Crystal  Symmetry  Case  Theory  Surface energy [J/m2]
LaScNi2Ga2(10-11) surface  P-3m1  top layer a half layer of Sc, then Ni  r2SCAN  1.31
SrSn4Te5(011) surface  Immm  top layer a half layer of Te, then Sn, Te, Sn, Te and Sr  r²SCAN+rVV10  0.41
SrMgIn3  I-4m2  (112) surface, ending in In over SrMgIn  r2SCAN  0.65
Y4Co4Ga(100) surface  C2/m  top layer Y, then Y and Co  r2SCAN  1.00
Li2SeO4·H2O  P21  (20-1) surface, ending in 2 H (out of O2H2) over O (out of O2H2), O, LiO, LiSe, H2O (out of O2H2), 2 O, 2 O (out of O2H2) and LiSe  r2SCAN  0.35
Ba2Gd(BO3)2Cl(001) surface  P21/m  top layer Ba, then Cl  r2SCAN  0.38
TlBaVO4(100) surface  Pnma  top layer Tl, then 3 O (out of VO3), V (out of VO3) and Ba2O2  r2SCAN  0.44
BaAg2MnV2O8(10-10) surface  P-3  top layer O (out of AgVO2), then AgVO (out of AgVO2) and O  r²SCAN+U  0.72
CuB2S4O16(100) surface  P-1  top layer O, then O  r2SCAN  0.10
WMnIr6(100) surface  P4/mmm  top layer a half layer of MnIr, then 2 Ir  r2SCAN  2.96
Sr2ZnBi2  Ibam  (011) surface, ending in Bi over Sr  r²SCAN+rVV10  0.67
Sr2ZnBiN(100) surface  P21/m  top layer N, then 2 Sr  r²SCAN+rVV10  0.72
Sr2Cu2ZrS5(10-1) surface  C2/m  top layer Cu, then S  r2SCAN  0.35
Ti3Al4C6(0001) surface  R-3m  top layer Al, then C  r2SCAN  1.09
YbNi(100) surface  Pnma  top layer Yb, then Ni  r2SCAN  1.26
Mg2CdZn2Te5  I-4m2  (001) surface, ending in half a plane of Cd over Te  r²SCAN+rVV10  0.53